Relaxed structures from a DFT study of an O vacancy holding one H in amorphous Sn-Zn oxide (Sn:Zn = 1:2)

They can include metastable forms and reference structures, such as a clean host or a free molecule. Learned potentials proposed many of the starting structures, and made any amorphous part.

A periodic cell (HO87Sn22Zn44, charge +1), relaxed in HSE06:
154
Lattice="12.3919 0 0 0 12.3919 0 0 0 12.3919" pbc="T T T"
Sn 0.532 3.184 0.016
O 3.216 5.585 0.152
Zn 3.858 9.184 0.216
Sn 8.406 10.465 0.238
Zn 8.237 1.115 0.265
O 1.951 8.73 0.287
O 9.785 12.052 0.28
O 4.549 0.677 0.437
O 2.288 2.454 0.424
Sn 1.54 6.728 0.485
Zn 2.658 0.524 0.591
O 6.991 9.035 0.656
O 7.017 11.838 0.659
O 0.27 5.036 0.8
O 11.973 7.496 1.068
O 12.154 10.418 1.073
Zn 3.253 3.924 1.216
O 5.237 3.484 1.359
Zn 5.527 5.494 1.528
Sn 10.897 5.863 1.547
O 7.492 5.992 1.55
Sn 10.783 9.059 1.663
Zn 5.67 0.097 1.921
O 12.338 2.492 1.866
O 9.742 4.354 1.968
O 4.167 8.809 2.032
Zn 7.557 7.902 2.096
Zn 10.055 12.28 2.132
O 8.878 1.506 2.165
Zn 10.535 2.643 2.331
O 1.894 0.348 2.416
O 1.991 6.793 2.42
O 9.536 7.472 2.405
O 9.324 10.355 2.351
Zn 0.402 11.54 2.511
Zn 8.223 4.972 3.014
Zn 2.463 8.557 3.005
Zn 1.488 2.182 3.059
O 3.124 3.308 3.097
O 4.591 11.372 3.102
Sn 5.229 3.122 3.346
O 4.957 5.253 3.435
O 6.089 1.221 3.541
O 7.195 3.535 3.649
O 11.341 5.911 3.646
O 11.377 8.851 3.622
Sn 5.163 9.528 3.588
O 11.322 12.242 3.56
O 6.456 7.991 3.734
O 1.453 10.183 3.73
Zn 2.781 11.71 3.749
Zn 0.893 6.084 3.754
Sn 8.17 1.807 4.088
O 10.161 2.596 4.338
Zn 9.66 10.845 4.311
Sn 10.05 7.445 4.388
Zn 5.122 6.808 4.589
Zn 3.321 4.666 4.697
O 3.753 8.554 4.712
Zn 10.434 4.433 4.836
O 8.888 5.798 4.797
O 8.545 12.369 4.811
Zn 11.585 1.208 4.948
Zn 5.306 12.257 4.942
O 1.103 2.012 5.08
O 1.144 7.609 5.117
Sn 0.205 9.409 5.124
O 6.059 10.44 5.105
O 1.52 4.999 5.169
O 8.977 8.982 5.166
O 4.516 2.886 5.277
O 3.321 12.315 5.505
O 11.122 10.62 5.812
Zn 7.085 9.074 5.919
Zn 2.919 1.776 5.967
O 7.884 2.448 6.026
O 3.838 6.242 6.006
Zn 0.706 3.613 6.111
O 11.09 7.843 6.154
Zn 7.616 5.641 6.284
Sn 2.71 7.887 6.417
O 11.409 4.731 6.479
Zn 0.047 6.382 6.473
Zn 7.725 12.137 6.565
O 5.894 0.622 6.682
O 1.511 9.609 6.709
Sn 5.963 2.668 6.776
O 6.049 4.628 6.755
O 6.811 7.411 6.833
O 11.192 1.221 6.885
Zn 2.498 11.268 6.856
Sn 9.886 9.329 7.064
O 8.094 10.316 7.25
Zn 9.364 1.981 7.267
Zn 11.649 11.805 7.466
Zn 4.765 5.883 7.648
O 3.901 2.176 7.822
O 1.192 7.095 7.917
O 1.107 12.306 7.873
O 3.876 8.221 7.956
O 1.212 3.514 8.094
O 8.399 5.602 8.141
O 8.578 0.457 8.169
Zn 11.95 2.512 8.192
Zn 10.243 5.053 8.151
Zn 4.77 0.348 8.312
O 11.224 10.101 8.362
O 10.205 3.146 8.641
O 9.231 8.285 8.645
O 3.6 11.197 8.562
O 6.707 2.651 8.672
Sn 7.42 7.36 8.769
Zn 0.445 8.874 8.782
O 3.155 5.246 9.112
Zn 7.361 10.575 9.071
Zn 7.176 4.416 9.219
O 5.846 5.941 9.268
Sn 2.891 3.008 9.446
Sn 1.12 5.501 9.359
O 11.544 5.757 9.355
O 6.202 8.991 9.358
Sn 4.117 9.351 9.54
Sn 1.839 11.912 9.643
O 6.156 12.128 9.577
Sn 7.575 1.176 9.716
O 1.909 9.863 9.945
O 2.723 1.152 10.213
Zn 9.994 9.433 10.215
Zn 9.894 3.193 10.602
O 1.393 3.869 10.614
O 11.845 8.821 10.6
O 8.497 10.611 10.608
O 4.386 3.603 10.686
O 0.108 11.743 10.745
O 9.223 1.348 10.783
Sn 4.382 5.688 10.797
O 7.829 7.317 10.752
O 8.255 4.207 10.856
O 4.28 7.764 10.935
O 1.04 6.702 10.956
Zn 11.362 6.918 10.965
O 4.559 10.332 11.246
Zn 10.916 0.427 11.286
O 11.472 2.37 11.422
Zn 6.249 8.35 11.395
O 6.746 1.623 11.479
Zn 5.588 11.991 11.54
Sn 0.697 9.983 11.727
O 5.932 5.797 12.045
Sn 8.021 5.782 11.98
Zn 5.128 2.439 12.067
O 10.036 6.035 12.123
H 2.083 11.431 12.229
O 9.802 9.064 12.346

A periodic cell (HO87Sn22Zn44, net moment 1 μB), relaxed in r2SCAN:
154
Lattice="12.3919 0 0 0 12.3919 0 0 0 12.3919" pbc="T T T"
O 2.356 2.419 0.119
Sn 0.546 3.167 0.068
O 3.234 5.557 0.134
O 9.967 12.037 0.125
Zn 4.072 8.89 0.183
Zn 8.191 1.27 0.266
O 2.069 8.661 0.401
Sn 8.492 10.559 0.368
O 4.551 0.647 0.472
Sn 1.562 6.655 0.538
O 7.097 11.954 0.676
O 7.039 9.145 0.782
O 0.3 5.016 0.865
O 11.978 7.481 1.021
Zn 3.319 3.877 1.088
O 12.243 10.309 1.117
O 5.35 3.507 1.188
Zn 2.932 1.037 1.338
Zn 5.502 5.55 1.384
O 7.5 6.03 1.52
Sn 10.921 5.848 1.59
Sn 10.815 9.035 1.684
Zn 5.719 0.046 1.956
O 0.108 2.542 1.998
O 4.223 8.658 2.046
Zn 10.229 12.361 1.966
O 8.954 1.51 2.092
O 9.788 4.338 2.082
Zn 7.505 7.905 2.159
Zn 10.639 2.623 2.286
O 9.403 10.439 2.318
O 9.536 7.484 2.416
O 1.966 6.762 2.484
Zn 0.409 11.474 2.53
O 1.785 0.362 2.641
O 3.285 2.731 2.695
Zn 2.429 8.566 2.885
Zn 8.188 4.995 2.971
O 4.537 11.322 3.061
Sn 5.253 3.147 3.201
O 4.943 5.222 3.175
Zn 1.479 2.406 3.437
O 6.162 1.167 3.525
O 11.291 12.216 3.523
O 7.234 3.52 3.588
O 11.405 8.825 3.631
Sn 5.132 9.488 3.627
O 11.408 5.928 3.677
O 6.427 7.948 3.806
O 1.485 10.104 3.753
Zn 1.045 5.874 3.869
Zn 2.764 11.688 3.853
Sn 8.201 1.796 4.045
O 10.181 2.56 4.316
Zn 4.753 6.679 4.318
Zn 9.734 10.923 4.273
Sn 10.052 7.461 4.405
Zn 10.443 4.421 4.712
O 3.707 8.407 4.704
O 1.644 4.341 4.786
O 8.895 5.807 4.761
O 8.559 12.368 4.829
Zn 11.491 1.101 4.999
Zn 5.293 12.323 4.959
O 4.702 2.901 5.096
O 8.98 9.037 5.145
O 0.93 1.848 5.247
O 1.063 7.389 5.213
Sn 0.219 9.334 5.151
O 5.981 10.457 5.153
O 3.371 12.265 5.564
Zn 3.336 4.165 5.711
Zn 7.094 9.073 5.85
O 11.182 10.671 5.767
O 7.901 2.409 6.032
O 3.733 6.068 6.012
Zn 0.518 3.564 6.179
Zn 7.654 5.675 6.221
O 11.074 7.947 6.188
Zn 2.418 1.375 6.441
O 11.335 4.789 6.42
Sn 2.645 7.734 6.453
Zn 7.688 12.235 6.562
Sn 5.955 2.725 6.684
O 6.097 4.702 6.72
Zn 12.223 6.456 6.662
O 1.541 9.501 6.709
O 5.802 0.672 6.782
O 6.802 7.431 6.836
O 11.173 1.229 6.935
Zn 2.739 10.997 6.858
Sn 9.929 9.508 7.058
O 8.086 10.395 7.216
Zn 9.406 1.99 7.304
O 3.6 2.836 7.341
Zn 5.053 6.292 7.452
Zn 11.816 11.939 7.609
O 1.421 12.345 7.619
O 3.956 8.08 7.88
O 1.127 7.091 7.97
O 1.02 3.604 8.104
Zn 10.22 4.974 8.144
O 8.414 5.636 8.108
O 8.517 0.501 8.216
O 11.347 10.205 8.337
Zn 4.765 0.269 8.42
O 3.798 10.981 8.471
Zn 11.967 2.275 8.606
O 9.278 8.382 8.606
O 6.535 2.71 8.651
O 10.203 3.134 8.741
Sn 7.489 7.407 8.762
Zn 0.451 8.921 8.76
Zn 7.352 10.665 9.001
Zn 7.1 4.469 9.132
O 3.025 5.324 9.136
O 5.867 6.035 9.225
Sn 2.915 3.208 9.267
O 11.429 5.843 9.35
O 6.217 8.997 9.273
Sn 0.997 5.495 9.405
O 3.293 1.222 9.501
Sn 4.089 9.267 9.519
Sn 1.815 12.178 9.614
O 12.242 0.648 9.734
Sn 7.488 1.294 9.714
O 6.185 12.126 9.655
O 1.92 9.748 9.877
Zn 9.809 9.207 10.366
O 4.406 3.691 10.59
O 1.278 3.796 10.577
O 11.781 8.833 10.584
Zn 9.822 3.353 10.692
Sn 4.376 5.761 10.711
O 7.974 7.47 10.738
O 8.236 10.381 10.72
O 9.11 1.482 10.838
O 8.152 4.312 10.793
O 3.985 7.733 10.856
O 0.948 6.695 11.027
Zn 11.316 6.922 11.027
Zn 10.866 0.658 11.114
Zn 6.637 8.951 11.269
O 4.794 10.164 11.295
O 6.66 1.673 11.479
H 1.094 11.478 11.637
Zn 5.589 11.966 11.585
Sn 0.792 9.74 11.722
O 11.192 2.577 11.839
Sn 7.983 5.893 11.944
Zn 5.017 2.44 11.957
O 5.918 5.98 11.97
O 10.025 5.98 12.153
O 9.789 9.048 12.384

A periodic cell (HO87Sn22Zn44, net moment 1 μB), relaxed in HSE06:
154
Lattice="12.3919 0 0 0 12.3919 0 0 0 12.3919" pbc="T T T"
O 2.34 2.446 0.141
Sn 0.538 3.18 0.067
O 3.228 5.562 0.134
O 9.945 12.043 0.128
Zn 4.055 8.893 0.178
Zn 8.201 1.242 0.257
O 2.058 8.643 0.376
Sn 8.497 10.551 0.361
O 4.552 0.64 0.47
Sn 1.556 6.649 0.533
O 7.103 11.938 0.679
O 7.058 9.143 0.765
O 0.284 5.022 0.855
O 11.974 7.48 1.026
Zn 3.316 3.883 1.111
O 12.244 10.299 1.11
O 5.335 3.49 1.204
Zn 2.93 1.045 1.323
Zn 5.524 5.518 1.379
O 7.505 6.035 1.504
Sn 10.915 5.863 1.589
Sn 10.817 9.036 1.678
Zn 5.72 0.048 1.957
O 0.099 2.55 1.986
Zn 10.19 12.349 1.981
O 8.954 1.516 2.098
O 9.799 4.359 2.09
O 4.205 8.71 2.051
Zn 7.504 7.91 2.152
Zn 10.633 2.639 2.304
O 9.405 10.427 2.311
O 9.542 7.49 2.414
O 1.953 6.758 2.47
Zn 0.402 11.461 2.539
O 1.789 0.345 2.624
O 3.291 2.725 2.717
Zn 2.426 8.554 2.895
Zn 8.186 4.997 2.965
O 4.554 11.326 3.088
Sn 5.25 3.145 3.214
O 4.947 5.212 3.173
Zn 1.475 2.363 3.416
O 6.159 1.18 3.525
O 11.286 12.217 3.522
O 7.234 3.514 3.573
O 11.4 8.829 3.628
Sn 5.115 9.488 3.645
O 11.403 5.942 3.668
O 6.403 7.957 3.785
O 1.472 10.098 3.762
Zn 2.763 11.678 3.845
Zn 1.042 5.878 3.87
Sn 8.195 1.799 4.038
O 10.166 2.571 4.321
Zn 4.756 6.677 4.311
Zn 9.739 10.921 4.277
Sn 10.057 7.465 4.394
Zn 10.434 4.439 4.714
O 3.696 8.409 4.702
O 1.656 4.38 4.83
O 8.894 5.827 4.756
O 8.551 12.375 4.81
Zn 11.483 1.11 5.002
Zn 5.281 12.319 4.964
O 4.725 2.921 5.113
O 8.985 9.022 5.148
Sn 0.215 9.325 5.149
O 0.921 1.866 5.239
O 1.067 7.4 5.214
O 5.964 10.443 5.166
O 3.355 12.257 5.564
Zn 3.35 4.178 5.736
O 11.181 10.644 5.769
Zn 7.103 9.086 5.864
O 7.901 2.397 6.022
O 3.752 6.09 6.017
Zn 0.526 3.581 6.186
Zn 7.664 5.691 6.236
O 11.069 7.94 6.175
Zn 2.404 1.367 6.436
O 11.331 4.797 6.417
Sn 2.643 7.733 6.455
Zn 7.694 12.244 6.554
Sn 5.978 2.726 6.682
O 6.115 4.695 6.737
Zn 12.229 6.462 6.658
O 1.539 9.491 6.697
O 5.798 0.686 6.78
O 6.807 7.438 6.849
O 11.172 1.213 6.939
Zn 2.739 10.988 6.869
Sn 9.933 9.492 7.05
O 8.111 10.403 7.208
Zn 9.411 1.982 7.311
O 3.579 2.837 7.35
Zn 5.067 6.309 7.454
Zn 11.814 11.932 7.64
O 1.421 12.333 7.625
O 3.94 8.096 7.879
O 1.138 7.075 7.966
O 1.015 3.608 8.118
Zn 10.227 4.978 8.147
O 8.42 5.652 8.118
O 8.504 0.506 8.217
O 11.336 10.182 8.332
Zn 4.764 0.266 8.425
O 3.801 10.974 8.481
Zn 11.965 2.269 8.609
O 6.555 2.709 8.646
O 9.264 8.39 8.6
O 10.205 3.138 8.734
Sn 7.489 7.409 8.767
Zn 0.468 8.917 8.765
Zn 7.359 10.662 8.995
Zn 7.099 4.477 9.132
O 3.018 5.319 9.154
O 5.865 6.04 9.229
Sn 2.91 3.211 9.268
O 11.445 5.841 9.348
O 6.219 8.997 9.257
Sn 1.001 5.485 9.409
O 3.271 1.229 9.5
Sn 4.095 9.264 9.519
Sn 1.815 12.178 9.607
O 12.241 0.624 9.725
Sn 7.484 1.292 9.711
O 6.193 12.129 9.65
O 1.929 9.747 9.887
Zn 9.831 9.236 10.348
O 4.394 3.691 10.588
O 1.281 3.792 10.577
O 11.796 8.833 10.591
Zn 9.817 3.345 10.682
Sn 4.375 5.755 10.714
O 7.959 7.46 10.733
O 8.242 10.38 10.719
O 9.105 1.481 10.822
O 8.158 4.323 10.798
O 4.009 7.728 10.847
O 0.948 6.675 11.03
Zn 11.324 6.912 11.03
Zn 10.862 0.661 11.116
Zn 6.644 8.957 11.254
O 4.803 10.153 11.285
O 6.665 1.661 11.473
H 1.095 11.463 11.65
Zn 5.595 11.96 11.586
Sn 0.795 9.736 11.72
O 11.212 2.575 11.811
Sn 7.982 5.897 11.937
Zn 5.033 2.443 11.957
O 5.921 5.942 11.959
O 10.014 5.997 12.163
O 9.805 9.065 12.379

A periodic cell (HO87Sn22Zn44, charge -1), relaxed in r2SCAN:
154
Lattice="12.3919 0 0 0 12.3919 0 0 0 12.3919" pbc="T T T"
Sn 0.491 3.179 0.125
O 3.224 5.546 0.14
H 2.141 11.402 0.127
Zn 3.985 9.07 0.219
Sn 8.441 10.522 0.202
O 9.859 12.087 0.16
Zn 8.111 1.232 0.266
O 2.063 8.678 0.321
O 4.509 0.612 0.481
O 2.284 2.43 0.452
Sn 1.56 6.698 0.486
Zn 2.64 0.5 0.735
O 7.022 9.099 0.662
O 7.04 11.895 0.663
O 0.293 5.045 0.903
O 12.268 10.437 0.942
O 12 7.515 1.014
Zn 3.196 3.948 1.289
O 5.159 3.411 1.364
Zn 5.506 5.469 1.413
Sn 10.886 5.9 1.532
O 7.476 6.075 1.506
Sn 10.857 9.12 1.56
Zn 5.68 0.108 1.952
O 12.369 2.529 2.023
O 9.706 4.404 1.989
Zn 10.129 12.354 2.002
O 8.855 1.513 2.099
Zn 7.55 7.956 2.103
O 4.218 8.749 2.058
Zn 10.504 2.668 2.192
O 9.557 7.534 2.342
O 9.38 10.422 2.253
O 2.022 6.756 2.433
Zn 0.436 11.514 2.446
O 1.871 0.395 2.547
Zn 8.145 5.039 2.977
Zn 2.475 8.534 2.99
O 4.552 11.385 3.108
Zn 1.481 2.211 3.232
O 3.052 3.414 3.181
O 5.095 5.287 3.271
Sn 5.215 3.191 3.364
O 11.316 12.22 3.482
O 6.081 1.231 3.564
O 7.215 3.547 3.615
O 11.364 5.948 3.626
O 11.392 8.92 3.559
Sn 5.175 9.553 3.615
Zn 0.961 5.953 3.743
O 1.479 10.155 3.704
O 6.487 8.018 3.764
Zn 2.753 11.711 3.837
Sn 8.17 1.813 4.062
Zn 9.728 10.898 4.234
O 10.142 2.6 4.255
Sn 10.068 7.503 4.333
Zn 4.975 6.783 4.399
Zn 10.389 4.445 4.715
O 8.874 5.862 4.723
O 3.773 8.502 4.719
O 8.586 12.38 4.805
Zn 11.492 1.185 4.892
Zn 3.169 4.388 5.035
O 1.157 7.55 5.035
Zn 5.239 12.307 4.987
O 8.997 9.044 5.132
Sn 0.223 9.377 5.11
O 6.072 10.496 5.121
O 0.996 1.941 5.177
O 4.54 2.942 5.268
O 1.342 4.889 5.271
O 3.293 12.231 5.586
O 11.174 10.675 5.774
O 3.8 6.098 5.89
Zn 7.102 9.098 5.889
O 7.89 2.457 6.021
O 11.142 7.903 6.105
Zn 0.425 3.494 6.223
Zn 7.66 5.686 6.218
O 11.241 4.753 6.429
Zn 0.014 6.31 6.395
Sn 2.675 7.735 6.406
Zn 2.391 1.36 6.473
Zn 7.723 12.196 6.554
O 5.886 0.652 6.7
Sn 5.943 2.7 6.732
O 6.117 4.679 6.713
O 1.498 9.48 6.742
O 11.148 1.288 6.824
O 6.804 7.436 6.822
Sn 9.936 9.421 7.042
Zn 2.649 11.012 6.963
O 8.115 10.369 7.227
Zn 9.368 2.026 7.289
Zn 11.685 11.927 7.447
Zn 5.002 6.18 7.461
O 1.29 12.333 7.69
O 3.747 2.083 7.822
O 1.156 6.983 7.854
O 3.964 7.966 7.885
O 1.067 3.483 8.136
Zn 10.226 5.057 8.129
O 8.408 5.663 8.097
O 8.511 0.532 8.205
Zn 4.682 0.29 8.31
O 11.291 10.201 8.349
O 3.947 10.913 8.334
Zn 11.877 2.328 8.54
O 9.309 8.338 8.624
O 6.562 2.73 8.663
O 10.146 3.191 8.7
Zn 0.551 8.844 8.728
Sn 7.486 7.417 8.764
Zn 7.33 10.661 9.028
Zn 7.15 4.476 9.131
O 3.035 5.162 9.164
O 5.848 5.973 9.218
O 6.246 9.01 9.273
Sn 1.021 5.441 9.368
O 11.459 5.812 9.37
Sn 2.798 2.976 9.467
Sn 4.123 9.248 9.469
O 6.109 12.155 9.592
O 11.893 0.763 9.68
Sn 7.444 1.276 9.716
Sn 1.258 12.143 9.728
O 2.106 9.436 9.831
O 2.629 1.103 10.178
Zn 10.069 9.532 10.183
O 11.924 8.9 10.553
O 8.496 10.64 10.556
Zn 9.864 3.361 10.656
O 4.319 3.551 10.678
O 1.203 3.767 10.652
Sn 4.381 5.647 10.725
O 8.206 4.305 10.769
O 7.821 7.414 10.761
O 9.022 1.559 10.857
O 4.356 7.702 10.928
O 0.988 6.657 10.974
Zn 11.353 7.024 10.965
Zn 10.705 0.666 11.155
Zn 6.284 8.564 11.331
O 4.74 10.199 11.258
O 6.576 1.644 11.488
Zn 5.544 11.974 11.547
Sn 1 9.966 11.592
O 11.118 2.598 11.923
Sn 8.003 5.846 11.946
O 5.943 5.628 11.972
Zn 4.943 2.399 12.088
O 10.042 6.052 12.088
O 9.824 9.087 12.262

A periodic cell (HO87Sn22Zn44, charge -1), relaxed in HSE06:
154
Lattice="12.3919 0 0 0 12.3919 0 0 0 12.3919" pbc="T T T"
Sn 0.483 3.194 0.132
O 3.223 5.553 0.144
H 2.138 11.373 0.118
Zn 3.966 9.074 0.213
Sn 8.446 10.515 0.191
O 9.84 12.086 0.156
Zn 8.116 1.207 0.253
O 2.051 8.665 0.305
O 4.51 0.604 0.471
O 2.261 2.452 0.481
Sn 1.557 6.693 0.484
O 7.043 9.096 0.64
Zn 2.637 0.515 0.719
O 7.046 11.88 0.662
O 0.276 5.056 0.894
O 12.27 10.429 0.933
O 11.995 7.519 1.018
Zn 3.202 3.948 1.303
O 5.16 3.406 1.373
Zn 5.523 5.447 1.402
Sn 10.881 5.919 1.532
O 7.481 6.079 1.488
Sn 10.86 9.124 1.557
Zn 5.673 0.103 1.949
O 12.369 2.553 2.023
O 9.72 4.426 1.998
Zn 10.098 12.343 2.005
O 8.861 1.522 2.096
Zn 7.548 7.965 2.095
O 4.201 8.805 2.064
Zn 10.505 2.688 2.209
O 9.388 10.414 2.248
O 9.562 7.541 2.344
O 2.008 6.76 2.423
O 1.869 0.384 2.538
Zn 0.431 11.503 2.452
Zn 8.147 5.046 2.97
Zn 2.468 8.536 2.984
O 4.563 11.394 3.138
Zn 1.49 2.203 3.225
O 3.083 3.395 3.2
O 5.106 5.28 3.266
Sn 5.228 3.193 3.368
O 11.309 12.225 3.475
O 6.086 1.247 3.553
O 7.225 3.544 3.607
O 11.362 5.965 3.618
O 11.393 8.923 3.558
Sn 5.153 9.559 3.638
Zn 0.955 5.961 3.745
O 6.464 8.039 3.742
O 1.467 10.152 3.719
Zn 2.747 11.711 3.839
Sn 8.176 1.815 4.044
Zn 9.744 10.901 4.236
O 10.136 2.609 4.254
Sn 10.076 7.511 4.323
Zn 4.963 6.786 4.377
Zn 10.39 4.46 4.713
O 8.884 5.882 4.716
O 3.76 8.495 4.717
O 8.577 12.386 4.78
Zn 11.494 1.196 4.889
Zn 3.191 4.386 5.042
O 1.157 7.55 5.043
Zn 5.226 12.313 4.992
O 9.005 9.033 5.136
Sn 0.222 9.366 5.113
O 6.043 10.486 5.143
O 0.993 1.95 5.183
O 4.59 2.961 5.282
O 1.365 4.894 5.265
O 3.276 12.219 5.598
O 11.181 10.654 5.777
O 3.811 6.109 5.893
Zn 7.111 9.113 5.898
O 7.922 2.455 6.001
O 11.14 7.902 6.093
Zn 0.451 3.516 6.233
Zn 7.686 5.716 6.228
O 11.248 4.759 6.422
Zn 0.016 6.317 6.4
Sn 2.673 7.725 6.407
Zn 2.352 1.325 6.504
Zn 7.73 12.203 6.541
O 5.892 0.684 6.686
Sn 6.014 2.719 6.703
O 6.154 4.687 6.711
O 1.501 9.464 6.731
O 11.155 1.271 6.824
O 6.811 7.446 6.832
Sn 9.938 9.41 7.031
Zn 2.65 10.993 6.984
O 8.137 10.38 7.219
Zn 9.39 2.018 7.295
Zn 5.025 6.196 7.45
Zn 11.679 11.916 7.471
O 1.283 12.296 7.724
O 3.673 2.04 7.875
O 1.171 6.968 7.854
O 3.955 7.979 7.877
Zn 10.238 5.057 8.132
O 8.417 5.676 8.108
O 8.493 0.548 8.197
O 1.053 3.489 8.158
Zn 4.693 0.29 8.285
O 11.276 10.176 8.343
O 3.955 10.908 8.348
Zn 11.876 2.315 8.552
O 6.569 2.734 8.645
O 9.293 8.341 8.604
O 10.154 3.195 8.701
Zn 0.568 8.831 8.737
Sn 7.486 7.417 8.764
Zn 7.334 10.655 9.024
Zn 7.149 4.485 9.134
O 3.023 5.152 9.194
O 5.842 5.972 9.217
O 6.246 9.002 9.26
Sn 1.025 5.435 9.379
O 11.477 5.821 9.362
Sn 2.774 2.964 9.497
Sn 4.125 9.24 9.468
O 6.117 12.161 9.58
O 11.863 0.721 9.656
Sn 7.433 1.282 9.705
O 2.118 9.425 9.844
Sn 1.231 12.135 9.751
Zn 10.076 9.534 10.164
O 2.526 1.126 10.256
O 11.932 8.899 10.556
O 8.496 10.627 10.555
Zn 9.855 3.355 10.655
O 4.298 3.547 10.688
O 1.193 3.775 10.665
Sn 4.378 5.642 10.726
O 7.816 7.404 10.749
O 9.009 1.56 10.839
O 8.207 4.316 10.776
O 4.359 7.692 10.916
O 0.984 6.643 10.982
Zn 11.359 7.015 10.97
Zn 10.689 0.671 11.149
O 4.753 10.18 11.248
Zn 6.284 8.567 11.316
O 6.577 1.63 11.475
Zn 5.549 11.964 11.541
Sn 0.998 9.956 11.587
O 11.139 2.587 11.899
Sn 8 5.854 11.938
O 5.945 5.619 11.957
Zn 4.961 2.398 12.091
O 10.029 6.065 12.1
O 9.837 9.101 12.264

A periodic cell (O88Sn22Zn44), relaxed in r2SCAN:
154
Lattice="12.3919 0 0 0 12.3919 0 0 0 12.3919" pbc="T T T"
O 9.741 9.084 0.006
Sn 0.522 3.183 0.071
O 3.21 5.573 0.135
Zn 4.06 8.846 0.139
O 9.97 12.048 0.166
Zn 8.117 1.346 0.321
O 2.066 8.683 0.34
O 4.452 0.583 0.407
O 2.328 2.472 0.377
Sn 8.476 10.625 0.404
Sn 1.538 6.686 0.504
Zn 2.55 0.517 0.582
O 7.053 12.01 0.679
O 7.025 9.212 0.819
O 0.263 5.032 0.86
O 11.975 7.498 1.022
O 12.235 10.358 1.055
O 5.164 3.435 1.328
Zn 3.197 3.974 1.289
Zn 5.483 5.508 1.403
O 7.478 6.039 1.499
Sn 10.87 5.875 1.552
Sn 10.818 9.067 1.663
Zn 5.619 0.144 1.923
O 12.39 2.478 1.948
Zn 10.234 0.02 1.995
O 9.717 4.359 1.994
O 4.243 8.635 2.006
O 8.904 1.517 2.13
Zn 7.551 7.916 2.112
Zn 10.564 2.672 2.311
O 9.422 10.472 2.339
O 1.898 0.342 2.428
O 1.985 6.739 2.448
O 9.542 7.497 2.403
Zn 0.432 11.501 2.502
Zn 8.158 5.01 2.974
Zn 2.49 8.522 2.954
O 4.559 11.325 3.013
Zn 1.5 2.157 3.18
O 3.046 3.391 3.155
Sn 5.224 3.189 3.33
O 5.079 5.28 3.261
Sn 5.198 9.516 3.537
O 11.347 12.255 3.519
O 6.066 1.218 3.552
O 7.222 3.533 3.637
O 11.359 5.909 3.647
O 11.404 8.852 3.606
O 1.489 10.142 3.689
Zn 0.949 5.948 3.789
O 6.498 7.986 3.78
Zn 2.794 11.693 3.754
Sn 8.172 1.803 4.089
O 10.155 2.582 4.323
Zn 9.746 10.935 4.284
Zn 4.973 6.779 4.391
Sn 10.067 7.463 4.399
O 8.874 5.817 4.748
O 3.767 8.496 4.664
Zn 10.4 4.429 4.778
O 8.563 12.373 4.828
Zn 11.523 1.16 4.975
Zn 3.184 4.387 5.022
Zn 5.281 12.288 4.976
O 1.014 1.937 5.143
O 1.133 7.541 5.073
Sn 0.238 9.39 5.117
O 6.041 10.465 5.083
O 4.566 2.969 5.224
O 8.999 9.021 5.157
O 1.376 4.894 5.316
O 3.332 12.24 5.506
O 11.181 10.673 5.757
O 3.811 6.126 5.91
Zn 7.104 9.091 5.858
O 7.867 2.374 6.073
Zn 0.463 3.48 6.245
Zn 7.651 5.658 6.23
O 11.13 7.886 6.159
Zn 2.456 1.39 6.402
Sn 2.685 7.776 6.375
O 11.279 4.742 6.472
Zn 0.017 6.326 6.455
Zn 7.688 12.235 6.572
O 1.566 9.53 6.69
O 5.831 0.61 6.76
Sn 5.885 2.672 6.756
O 6.128 4.652 6.79
O 6.796 7.424 6.808
O 11.178 1.218 6.899
Zn 2.743 11.035 6.887
Sn 9.947 9.444 7.046
O 8.127 10.392 7.205
Zn 9.381 1.936 7.339
Zn 4.998 6.185 7.454
Zn 11.814 11.909 7.574
O 3.825 2.241 7.694
O 1.425 12.355 7.667
O 3.965 8.099 7.842
O 1.139 7.074 7.914
O 1.094 3.391 8.14
O 8.428 5.664 8.107
Zn 10.224 4.964 8.153
O 8.472 0.463 8.303
O 11.343 10.171 8.309
Zn 4.639 0.417 8.468
Zn 11.946 2.193 8.635
O 9.282 8.375 8.638
O 3.748 11.037 8.558
O 6.559 2.719 8.682
O 10.202 3.091 8.734
Sn 7.474 7.425 8.74
Zn 0.413 8.873 8.724
Zn 7.415 10.8 8.987
Zn 7.105 4.493 9.087
O 3.043 5.219 9.081
O 5.841 6.048 9.219
O 6.277 9.075 9.196
Sn 2.867 3.061 9.371
Sn 1.037 5.483 9.377
O 11.462 5.755 9.383
Sn 4.228 9.273 9.455
O 12.162 0.504 9.702
Sn 1.687 12.074 9.681
O 6.106 12.198 9.669
Sn 7.444 1.333 9.794
O 1.714 9.958 9.826
O 3.032 1.117 9.962
Zn 9.804 9.249 10.383
O 4.356 3.636 10.633
O 1.303 3.814 10.625
O 11.768 8.863 10.615
Zn 9.817 3.35 10.672
O 8.175 4.338 10.747
Sn 4.344 5.716 10.701
O 7.873 7.487 10.744
O 8.216 10.43 10.738
O 3.97 7.724 10.776
O 9.072 1.49 10.907
O 0.971 6.712 10.979
Zn 11.331 6.933 10.982
Zn 10.833 0.634 11.129
Zn 6.682 9.025 11.268
O 4.848 10.112 11.275
O 6.618 1.81 11.547
Zn 5.555 11.952 11.574
O 11.238 2.559 11.716
Sn 0.801 9.828 11.726
O 1.518 11.747 11.716
Sn 7.954 5.888 11.921
Zn 4.884 2.407 12.049
O 5.884 5.85 11.97
O 9.998 6.048 12.115
